* film of Ta on Ga₂AsP(110): r2SCAN interface energy -0.140 J m⁻²
* BaZrO₃(100) (Pm3̄m)/MgTa₂O₆(100) (P4₂/mnm) heterojunction: r²SCAN+rVV10 with HSE06 band edges valence band discontinuity ΔEv (positive if higher in BaZrO₃) 0.569 eV, conduction band discontinuity ΔEc (positive if higher in BaZrO₃) 0.804 eV
* Os₂TaZr₃Hf₃ in I4mm, tetragonal: r2SCAN enthalpy of formation -0.27 eV per atom
* Fd-3m MgAl2O4(110) on F-43m BAs(110): r²SCAN+rVV10 with HSE06 band edges valence band discontinuity ΔEv (positive if higher in MgAl₂O₄) -4.23 eV, conduction band discontinuity ΔEc (positive if higher in MgAl₂O₄) 1.29 eV
* CrIr on top of a-HfSiO₄: r²SCAN with HSE06 band edges (remark: a learned potential made the glass; doubtful) p-SBH 4.08 eV
* GaSb(110) (F4̄3m)/GeTe(112̄0) (R3m) heterojunction, coincidence cell 2: r²SCAN+rVV10 with HSE06 band edges valence band discontinuity ΔEv (positive if higher in GaSb) -0.0469 eV, conduction band discontinuity ΔEc (positive if higher in GaSb) -0.138 eV
* NaMgF₃(101) (Pnma)/WO₃(001) (P4/nmm) heterojunction, coincidence cell 2: r²SCAN+rVV10 with HSE06 band edges valence band discontinuity ΔEv (positive if higher in NaMgF₃) -0.571 eV, conduction band discontinuity ΔEc (positive if higher in NaMgF₃) 7.37 eV
* NiAs(101̄0) (P6₃/mmc)/TiSi₂(111) (Fddd) stack: r²SCAN+rVV10 work of separation 1.87 J m⁻², shortest nearest-neighbor distance across the interface 2.22 angstrom, ΔΦ (NiAs relative to TiSi₂) 0.462 eV
* InP(110) (F4̄3m)/MoSe₂(0001) (P6₃/mmc) heterojunction: r²SCAN+rVV10 with HSE06 band edges valence band discontinuity ΔEv (positive if higher in InP) -0.121 eV, conduction band discontinuity ΔEc (positive if higher in InP) -0.141 eV
* Pbam Y4C5(110) on Cmcm CaSO4(010): r²SCAN+rVV10 shortest nearest-neighbor distance across the interface 2.33 angstrom, interfacial dipole energy 0.833 eV
* B₆As(101̄1) (R3̄m)/SiC(110) (F4̄3m) stack: r²SCAN+rVV10 work of separation 4.25 J m⁻², shortest nearest-neighbor distance across the interface 1.69 angstrom, interfacial dipole energy 0.508 eV
* SiC(110) (F4̄3m)/GaN(110) (F4̄3m) stack: r²SCAN+rVV10 work of separation 5.52 J m⁻², shortest nearest-neighbor distance across the interface 1.79 angstrom, interfacial dipole energy 0.935 eV
* CaF₂(110) (Fm3̄m)/Bi₂MoO₆(120) (Pca2₁) heterojunction: r²SCAN+rVV10 with HSE06 band edges valence band discontinuity ΔEv (positive if higher in CaF₂) -2.48 eV, conduction band discontinuity ΔEc (positive if higher in CaF₂) 3.97 eV
* Ga₂O₃(0001) (R3̄c)/SiO₂(101) (P4₁2₁2) heterojunction: r²SCAN+rVV10 with HSE06 band edges valence band discontinuity ΔEv (positive if higher in Ga₂O₃) 0.859 eV, conduction band discontinuity ΔEc (positive if higher in Ga₂O₃) -2.06 eV; vs observed: the interface of Ga2O3 with SiO2 (amorphous): valence band offset 1 eV (Ga2O3's edge is the higher, film, PECVD SiO2); the interface of SiO2 with Ga2O3: conduction band offset 2.9 eV (SiO2's edge is the higher, single crystal, SiO2 by ALD, XPS Kraut method)
* TaIr₃(111) (Pm3̄m)/Nb₂O₅(100) (C2/c) stack: r²SCAN+rVV10 (remark: this method failed a lab check: work of separation) work of separation 2.22 J m⁻²
* P-3m1 Ag2F(10-10) on Pnma MoO3(100): r²SCAN+rVV10 shortest nearest-neighbor distance across the interface 2.29 angstrom, interfacial dipole energy -1.68 eV
* LiB₁₃C₂ in Imma, orthorhombic: rev-vdW-DF2 V/N 7.7 Å3/atom
* ZrSiO₄(100) (I4₁/amd)/Ca₂SnO₄(010) (Pbam) stack: r²SCAN+rVV10 work of separation 2.37 J m⁻², shortest nearest-neighbor distance across the interface 2.13 angstrom, interfacial dipole energy 2.68 eV
* CaSi on top of a-HfSiO₄: r2SCAN (remark: a learned potential made the glass; this method failed a lab check: effective work function on HfO₂) effective workfunction Φ_eff 3.68 eV
* NbC(100) (Fm3̄m)/RuB₂(001) (Pmmn) stack: r²SCAN+rVV10 work of separation 2.49 J m⁻², shortest nearest-neighbor distance across the interface 2.24 angstrom, ΔΦ (NbC relative to RuB₂) 0.0254 eV
* Hf₂CdCaO₆ in R3̄, rhombohedral: r2SCAN V/N 13.3 Å3/atom
* P63/mmc Ti(0001) on P42/nmc HfO2(001): r²SCAN+rVV10 shortest nearest-neighbor distance across the interface 2.00 angstrom, interfacial dipole energy 0.795 eV
* Fm-3m Pt(111) on P63/mmc LaSeF(0001): r²SCAN+rVV10 shortest nearest-neighbor distance across the interface 2.35 angstrom, interfacial dipole energy 0.448 eV
* film of NbC(100) (Fm3̄m) on RbSmSe₂(101̄4) (R3̄m): r²SCAN+rVV10 with HSE06 band edges (remark: this method failed a lab check: a barrier's change between two metals on one substrate; 4f levels left out) n-SBH 0.786 eV, p-SBH 1.73 eV
* Ba₃Ir on top of a-ZrO₂: r2SCAN (remark: a learned potential made the glass) Φm,vac (separated metal slab) 2.33 eV
* GaS(0001) (P6₃/mmc)/MgO₂H₂(0001) (P3̄m1) heterojunction: r²SCAN+rVV10 with HSE06 band edges valence band discontinuity ΔEv (positive if higher in GaS) -0.451 eV, conduction band discontinuity ΔEc (positive if higher in GaS) -4.72 eV
* In₀.₅₆₂₅Al₀.₀₆₂₅Ga₀.₃₇₅As/In₀.₆₂₅Al₀.₃₇₅P interface, coherently strained to (001)-oriented InP: HSE06 + spin-orbit coupling conduction band discontinuity ΔEc (positive if higher in In₀.₆₂₅Al₀.₃₇₅P) 0.771 eV, valence band discontinuity ΔEv (positive if higher in In₀.₅₆₂₅Al₀.₀₆₂₅Ga₀.₃₇₅As) 0.475 eV, calculated bandgap of In₀.₅₆₂₅Al₀.₀₆₂₅Ga₀.₃₇₅As 0.691 eV, calculated bandgap of In₀.₆₂₅Al₀.₃₇₅P 1.94 eV
* MgAg(110) (Pm3̄m)/GaN(112̄0) (P6₃mc) stack: r²SCAN+rVV10 (remark: this method failed a lab check: work of separation) work of separation 2.11 J m⁻²
* P42/mnm ZnF2(110) on F-43m CuI(110): r²SCAN+rVV10 with HSE06 band edges valence band discontinuity ΔEv (positive if higher in ZnF₂) -4.84 eV, conduction band discontinuity ΔEc (positive if higher in ZnF₂) -1.25 eV
* K₂PtCl₆(100) (Fm3̄m)/K₂PdCl₄(001) (P4/mmm) heterojunction: r²SCAN+rVV10 with HSE06 band edges valence band discontinuity ΔEv (positive if higher in K₂PtCl₆) -0.836 eV, conduction band discontinuity ΔEc (positive if higher in K₂PtCl₆) -0.960 eV
* gamma′-AlNi₃ in Pm3̄m, cubic, partner: Zn(0001): r2SCAN work of adhesion at the interface with Zn(0001) calculated with the r2SCAN functional 2.72 J m⁻²
* CdTe(100) (F4̄3m)/CuNbO₃(110) (C2/m) heterojunction: r²SCAN+rVV10 with HSE06 band edges valence band discontinuity ΔEv (positive if higher in CdTe) 1.17 eV, conduction band discontinuity ΔEc (positive if higher in CdTe) 0.217 eV